Computed values

tetragonal intermetallic VNi₁₂CuZn₂ (110) surface (space group I4/mmm) | r2SCAN | surface energy 2.32 J/m²